Calculated properties

Q: What does DFT (r2SCAN) give for alpha-Li₃BO₃?
A: The formation energy is -2.42 eV/atom.

Q: What does DFT (r2SCAN) give for CaHfS3 (Pnma)?
A: The G-modulus is 44.8 GPa, the E-modulus is 113 GPa, the negative ratio of transverse to axial strain is 0.26, the calculated density is 4.78 g/cm³, the modulus of hydrostatic compression is 77.0 GPa and the AU is 0.40.

Task: estimate the DFT (r2SCAN) result for Hf2RhCu3 (P4mm).
Answer: cell volume per atom 15.2 A^3/atom

Q: What does DFT (r2SCAN) give for orthorhombic Ba₃Pt₄In₄ intermetallic (Immm, no. 71)?
A: The real part of the dielectric function at 633 nm is 2.0 and the Im(ε) at 633 nm is 15.

Task: estimate the r2SCAN+rVV10 result for triclinic C₁₈H₂₄CdN₁₀O₆ (P-1, no. 2).
Answer: electric field gradient (EFG) Vzz at cadmium nuclei 10.5 ×10²¹ V/m² and EFG asymmetry parameter η at the Cd site 0.48

Task: estimate the hybrid DFT (HSE06) result for Pb5Al3F19 (I4cm).
Answer: computed energy band gap 6.56 eV

Q: What does r2SCAN+U give for cubic perovskite RbCoF₃?
A: The ratio of bulk to shear moduli (K/G) is 1.96, the longitudinal wave speed cL is 5.35 km/s, the shear-wave speed cs is 2.95 km/s, the mean sound speed is 3.28 km/s, the θ_Debye is 405 K and the κ_min is 1.1 W m-1 K-1.
As measured, it has a longitudinal speed of sound of 5.286 km/s (perovskite (cubic), 295 K, Hill average from single-crystal constants, ultrasonic pulse), a transverse speed of sound of 2.888 km/s (perovskite (cubic), 295 K, Hill average from single-crystal constants, ultrasonic pulse) and a Debye temperature of 397.3 K (perovskite (cubic), 295 K, from elastic constants, from room-temperature elastic constants, Hill average).

Q: What does DFT (r2SCAN) give for VNi3Pt6 (P21/m)?
A: The density of electronic states at εF is 0.84 per eV per atom.

Task: estimate the r2SCAN+U result for orthorhombic silver plutonium chloride (Ag₂PuCl₆) (Pnnm, no. 58).
Answer: distance between the nearest plutonium and chlorine atoms 2.63 Å and distance between the nearest silver and chlorine atoms 2.70 Å

Task: estimate the hybrid DFT (HSE06) result for hexagonal scandium palladium arsenide (ScPdAs) (P-62m, no. 189).
Answer: computed energy band gap 0.00 eV

Task: estimate the DFT (r2SCAN) result for rhombohedral Y₃MgRh₈ intermetallic (R3m, no. 160).
Answer: Y 4d partial density of states at the Fermi level per eV per Y atom 0.33 and Rh 4d partial density of states at the Fermi level per eV per Rh atom 0.64

Task: estimate the r2SCAN+rVV10 shifted to the HSE06 gap result for triclinic C₁₁H₉ClN₂O₂ (P-1, no. 2).
Answer: photon energy at which the direct absorption coefficient reaches 1 μm⁻¹ 3.99 eV, computed excess of the optical onset over the energy gap 0.06 eV, photon energy at which the direct absorption coefficient reaches 10 μm⁻¹ 4.08 eV, direct-transition absorption coefficient α(589 nm) 0.00 per μm and ideal solar cell efficiency η (thickness L = 0.5 μm, direct absorption) 0.0 %

Task: estimate the DFT (r2SCAN) result for trigonal TlPaTeO₆ (P-31c, no. 163).
Answer: electric field gradient (EFG) Vzz at thallium nuclei -4.91 ×10²¹ V/m², EFG asymmetry parameter η at the Tl site 0.00, electric field gradient (EFG) Vzz at protactinium nuclei 58.7 ×10²¹ V/m², EFG asymmetry parameter η at the Pa site 0.00, electric field gradient (EFG) Vzz at tellurium nuclei -1.13 ×10²¹ V/m² and EFG asymmetry parameter η at the Te site 0.00

Task: estimate the r2SCAN+U result for triclinic FeV(PO₄)₂(OH)₂ (P-1, no. 2).
Answer: hole mass along an axis tilted 19° from [011] 3.2 m_e, hole effective mass at 14° from the a* axis 5.3 m_e and hole mass along an axis tilted 14° from [01−1] 10 m_e

Q: What does DFT (r2SCAN) give for monoclinic palladium gold antimonide (Pd₈AuSb₂) (Cm, no. 8)?
A: The mean Pd Bader volume is 16.4 Å3, the mean Au Bader volume is 19.6 Å3 and the mean Sb Bader volume is 17.1 Å3.

Q: What does DFT (r2SCAN) give for Zn7Ga2 (P-31m)?
A: The G-modulus is 11.7 GPa, the E-modulus is 33.4 GPa, the negative ratio of transverse to axial strain is 0.43, the calculated density is 7.31 g/cm³, the modulus of hydrostatic compression is 76.5 GPa and the AU is 40.